First-principles data

monoclinic Ta5Mo (C2/m), Hf substitutional on Ta (site 3 of 3), substitution level 1/20 / PBEsol / substitution energy E_sub 0.4 eV
monoclinic Sn2S3Se (C2), Te substitutional on S (site 2 of 2), substitution level 1/18 / HSE06 (remark: doubtful: it includes the strain energy of another functional's geometry) / substitution energy E_sub 0.4 eV
monoclinic KGeCl3 (P21/m), In substitutional on Ge, substitution level 1/6 / LDA (remark: doubtful: it includes the strain energy of another functional's geometry) / substitution energy E_sub 0.3 eV
orthorhombic Mg2SiO4 (Cmc21), Ge substitutional on Mg (6-fold site), substitution level 1/20 / HSE06 / substitution energy E_sub 5.9 eV
Cd2Hg4Se3Te3 (Cm), In substituting for Hg (next to 2 Se and 2 Te), 1 in 12 / HSE06 (remark: doubtful) / substitution energy E_sub 0.0 eV
trigonal Ga8P5As3 (P3m1), Ge substitutional on Ga (site 2 of 8), substitution level 1/24 / r2SCAN+D3(BJ) / substitution energy E_sub 1.8 eV
hexagonal Sc3Ru2In3 (P-62m), Ga substitutional on In, substitution level 1/9 / MACE-MPA-0 (machine-learned potential) / substitution energy E_sub -0.2 eV
SrCuBi (P63/mmc), Co substituting for Cu, 1 in 8 / MACE-MPA-0 (machine-learned potential) / substitution energy E_sub 1.0 eV
orthorhombic AlB2P3 (Pmm2), Ga substitutional on Al, substitution level 1/8 / r2SCAN-L (remark: doubtful: it includes the strain energy of another functional's geometry) / substitution energy E_sub 0.3 eV
orthorhombic Zn2GaNO2 (Cmc21), Ge substitutional on Ga, substitution level 1/6 / PBEsol / substitution energy E_sub 1.1 eV
triclinic AgInZrTe3 (P-1), As substitutional on Te (3-fold site), substitution level 1/18 / r2SCAN / substitution energy E_sub 0.7 eV
monoclinic AgNCO (P21/m), Cl substitutional on O, substitution level 1/8 / HSE06+D3(BJ) (remark: doubtful: it includes the strain energy of another functional's geometry) / substitution energy E_sub 0.9 eV
monoclinic MgCd2Se3 (Cm), As substitutional on Se (site 2 of 6), substitution level 1/12 / r2SCAN+rVV10 (remark: doubtful: it includes the strain energy of another functional's geometry) / substitution energy E_sub 2.4 eV
trigonal In3Al3P2As4 (P3m1), Ge substitutional on P (next to 4 Al), substitution level 1/6 / r2SCAN (remark: doubtful) / substitution energy E_sub 2.0 eV
Sr2CoO2Br2 (I4/mmm), N substituting for O, 1 in 10 / r2SCAN+D3(BJ) / substitution energy E_sub 3.5 eV
Li2ThTl2S4 (C2/m), Bi substituting for S (next to 1 Li), 1 in 16 / PBEsol / substitution energy E_sub 3.3 eV
rhombohedral Ba8RhAu4 (R-3m), Pt substitutional on Au (site 1 of 2), substitution level 1/8 / PET-MAD-S 1.6 (machine-learned potential) / substitution energy E_sub -0.1 eV
trigonal TaW3S2Se6 (P3m1), Bi substitutional on S (site 2 of 2), substitution level 1/6 / MACE-MPA-0 (machine-learned potential) (remark: doubtful: it includes the strain energy of another functional's geometry) / substitution energy E_sub 2.7 eV
cubic InP (F-43m), Fe substitutional on In, substitution level 1/16 / r2SCAN / substitution energy E_sub 1.3 eV
Cr3Si-type Nb3Pt, Si substitutional on Pt, substitution level 1/8 / SCAN+rVV10 (remark: doubtful: it includes the strain energy of another functional's geometry) / substitution energy E_sub 0.3 eV
vacancy-ordered double perovskite Cs2TeBr6 (Fm-3m), I substituting for Br, 1 in 24 / HSE06 / substitution energy E_sub 0.4 eV
orthorhombic Sr2Pd4GeAs3 (C222), Ba substitutional on Sr, substitution level 1/6 / r2SCAN / substitution energy E_sub 0.1 eV
tetragonal Mg2Pt9Ag (P4/mmm), Zn substitutional on Mg, substitution level 1/4 / vdW-DF-C09 (remark: doubtful: it includes the strain energy of another functional's geometry) / substitution energy E_sub 0.9 eV
tetragonal In3Ga2N5 (I-4m2), Sc substitutional on In (site 2 of 2), substitution level 1/15 / SevenNet-l3i5+D3(BJ) (machine-learned potential) / substitution energy E_sub -3.3 eV